First-principles data

Formula & Symmetry & Case & Method & Remark & Result \\
\hline
Pd3P2Se6S2 & P-3m1, no. 164 & - & r2SCAN+rVV10 & - & rms thermal displacement of S atoms parallel to c at 298 K 0.114 Å; √⟨u_⊥c²⟩ of S at 298 K 0.191 Å \\
Li2VO2(PO4) & Pna21, no. 33 & - & DFT (r2SCAN) & - & Fröhlich polaron coupling constant for holes 6.73; mean LO phonon frequency ωLO 77 meV \\
SmTiO3Cl & C2/m, no. 12 & - & DFT (r2SCAN) & - & ε(0) 36.5 \\
ordered MgTe0.5S0.5 & I-42d, no. 122 & electrons & r2SCAN with spin–orbit coupling & - & S (600 K, doping 1e+18 cm⁻³) -532 μV/K; S (600 K, doping 1e+19 cm⁻³) -341 μV/K; S (600 K, doping 1e+20 cm⁻³) -177 μV/K; S (600 K, doping 1e+21 cm⁻³) -55 μV/K \\
LiSmO2 & P21/c, no. 14 & - & DFT (r2SCAN) & - & average on-site force constant of Li 86 N/m; average on-site force constant of Sm 241 N/m; average on-site force constant of O 148 N/m \\
BaGd2PdO5 & P4/mbm, no. 127 & T = 300 K & DFT (r2SCAN) & - & third- to second-order force ratio F3/F2 in percent at classical thermal displacements 15; % of heat-carrying phonon scattering from 4ph processes 9; percent of lattice heat conduction due to interband phonon tunneling 14 \\
Sr6CdSn(BO3)6 & R-3, no. 148 & T = 300 K & DFT (r2SCAN) & - & frequency below which phonons contribute 50% of κL in 100 nm grains 52 cm^-1; frequency below which phonons contribute 90% of κL in 100 nm grains 136 cm^-1 \\
wadeite-type Rb2TiSi3O9 & - & - & DFT (r2SCAN) & - & vibrational Helmholtz energy A_vib at 50 K 83 meV atom⁻¹; vibrational Helmholtz energy A_vib at 100 K 81 meV atom⁻¹; vibrational Helmholtz energy A_vib at 200 K 71 meV atom⁻¹; vibrational Helmholtz energy A_vib at 298 K 55 meV atom⁻¹; vibrational Helmholtz energy A_vib at 600 K -28 meV atom⁻¹; vibrational Helmholtz energy A_vib at 1000 K -190 meV atom⁻¹ \\
RhO(OH) & Pmn21 & at 600 K & DFT (r2SCAN) & - & third- to second-order force ratio F3/F2 in percent at classical thermal displacements 20; % of heat-carrying phonon scattering from 4ph processes 14; percent of lattice heat conduction due to interband phonon tunneling 1 \\
In2Te3 & Cc, no. 9 & - & r2SCAN+rVV10 and r2SCAN & signs depend on the cell's orientation & piezoelectric modulus e11 0.10 C/m2; piezoelectric modulus e12 0.05 C/m2; piezoelectric modulus e13 0.03 C/m2; piezoelectric modulus e15 0.15 C/m2; piezoelectric modulus e24 0.17 C/m2; piezoelectric modulus e26 0.01 C/m2 \\
Cu2HgSnTe3Se & Cm, no. 8 & T = 300 K & r2SCAN+rVV10 & - & κph ∥ a 2.2 W/m-K; κL along b 2.2 W/m-K; phonon thermal conductivity parallel to c 1.8 W/m-K \\
AgScCr2O8·2H2O & P-1, no. 2 & - & r2SCAN with spin–orbit coupling & The undoped crystal's own electrons and holes change the coefficient by 10 μV/K or more up to 10¹⁸ per cm³ at 900 K, and the second set's often at heavier doping and lower temperature too. Those values hang on the gap, and on giving electrons and holes the same relaxation time. r2SCAN usually makes a gap too narrow. HSE06 gives these bands a gap of 2.81 eV; The holes are so heavy that they may hop rather than move in bands, which the calculation assumes & intrinsic carrier density at 900 K 6.8e+16 cm⁻³ \\
ordered Ge0.75Si0.25 & P-4m2, no. 115 & T = 600 K & DFT (r2SCAN) & - & κph 26 W/m-K; monoisotopic lattice thermal conductivity 28 W/m-K; lattice thermal conductivity at a grain size of 100 nm 11 W/m-K; thermal diffusivity due to phonons 14 mm²/s; volumetric heat capacity at constant volume 1.82 MJ/(m³ K); anharmonic linewidth/frequency (heat-capacity-weighted, %) 0.81 \\
Ca3Si2P4 & P21/c, no. 14 & - & DFT (r2SCAN) & - & average phonon frequency of the Ca atoms 172 cm^-1; average phonon frequency of the Si atoms 341 cm^-1; average phonon frequency of the P atoms 259 cm^-1 \\
Nb5Ni4P4 & I4/m, no. 87 & - & DFT (r2SCAN) & - & a-axis plasma energy 2.3 eV; c-axis plasma frequency 2.6 eV \\
Ba(O2)2 & P21/c, no. 14 & - & DFT (r2SCAN) & - & formation energy -1.21 eV atom⁻¹ \\
YScO2S & P4mm, no. 99 & electrons & r2SCAN with spin–orbit coupling & - & S (900 K, doping 1e+18 cm⁻³) -720 μV/K; S (900 K, doping 1e+19 cm⁻³) -523 μV/K; S (900 K, doping 1e+20 cm⁻³) -329 μV/K; S (900 K, doping 1e+21 cm⁻³) -164 μV/K \\
BaMnP2O7 & P21/c & - & r2SCAN+U & without LO-TO splitting & highest phonon wavenumber at q = 0 (without LO–TO splitting) 1164 cm^-1 \\
NH4AgMoS4 & I-4 & - & r2SCAN with spin–orbit coupling & The undoped crystal's own electrons and holes change the coefficient by 10 μV/K or more up to 10¹⁸ per cm³ at 900 K, and the second set's often at heavier doping and lower temperature too. Those values hang on the gap, and on giving electrons and holes the same relaxation time. r2SCAN usually makes a gap too narrow. HSE06 gives these bands a gap of 2.02 eV & undoped conductivity σ divided by scattering time τ at 900 K 0.0024 ×10¹⁸ per Ω m s \\
A15 Ta3Sb & - & - & DFT (r2SCAN) & - & average phonon frequency of the Ta atoms 136 cm^-1; average phonon frequency of the Sb atoms 161 cm^-1 \\
CsCl-type MgAu & - & - & PBEsol with spin–orbit coupling & - & intraband plasma frequency Ωp 8.6 eV; vF,rms 1.31 ×10⁶ m/s; N(EF) for both spins 0.28 per eV per atom; λ 0.43; transport EPC parameter 0.48; median phonon energy weighted by α_tr²F(ω)/ω 6.2 meV \\
3R β-CuSCN & - & Cu 2p3/2 core level & hybrid DFT (HSE06) & - & binding energy with respect to the top of the valence band 930.01 eV \\
KLiSO4 & P31c, no. 159 & - & DFT (r2SCAN) & - & average phonon frequency of the K atoms 117 cm^-1; average phonon frequency of the Li atoms 429 cm^-1; average phonon frequency of the S atoms 685 cm^-1; average phonon frequency of the O atoms 491 cm^-1 \\
cubic K2SiF6 & Fm-3m, no. 225 & - & DFT (r2SCAN) & - & ε(0) 5.0 \\